Calculations on Bi at the In position (Bi_{In}) in bixbyite indium oxide (Ia3̄) (charge +1, spin 1/2, on the In site with 6 O at a mean 2.19 Å, about C2 symmetry, nucleus: In with 6 O at 2.15 to 2.20 Å, 3.89 Å from the atom with the most spin, mean of 2 alike) with PBEsol on HSE06 geometries yield a ¹¹⁵In nuclear quadrupole coupling constant of 148 MHz and a Voronoi spin population of the atom of 0.002 electrons.